Formula; System; Theory; Remark; Quadrupole coupling C_Q of ¹¹⁵In [MHz]
low-density amorphous InGaZnO4 (5.53 g/cm³); "In atom (bonded to 5 O; to 6 O without the defect; 2.74 Å from the defect) at an O vacancy holding one H (charge -1; as H on metal; the missing O was bonded to 4 In; nearest metals In at 1.9 Å, In at 2.0 Å, In at 2.5 Å, In at 2.7 Å and Ga at 3.6 Å)"; HSE06 on r2SCAN geometries; "such values missed their lab check, which had only other elements; a learned potential made the glass; metals trap two of the electrons, and in HSE06 such forms are almost never as stable as charge +1; includes a lasting rearrangement of the glass"; 234